First-principles data

At the HSE06 level, a Na-on-Hf substitution in HfZrO4 in Cmmm, #65 shows a displacement of the Na atom from the lattice site (charge +1) of 0.28 Å.